Computed values

A configurationally random alloy of FexNi1−xSi (x = 0.5) (P213, #198) was studied in DFT-r2SCAN, where its E_form equals -0.4 eV/atom.
A configurationally random alloy of ZrTe2.25S0.75 (P21/m, #11) was studied in r2SCAN+rVV10, where its E_form equals -0.9 eV/atom.
A random alloy of Ca0.892Sr0.108O (Fm-3m) was studied in DFT-r2SCAN, where its E_form equals -3.2 eV/atom.
A configurationally random alloy of BxGa1−xP (x = 0.923) (F-43m, #216) was studied in DFT-r2SCAN, where its E_form equals -0.4 eV/atom.
CuTaNbS4 (P3m1, #156) was studied in r2SCAN+rVV10, where its E_form equals -1.1 eV/atom.
A configurationally random alloy of BaMo0.2Zr0.8(PO4)2 (C2/m, #12) was studied in r2SCAN+U, where its E_form equals -3.1 eV/atom.
Ca2VO3 (P-3m1) was studied in r2SCAN+U, where its E_form equals -2.9 eV/atom.
Within DFT-r2SCAN, BaNiF6 (R-3m, #166) is found to have an E_form of -2.8 eV/atom.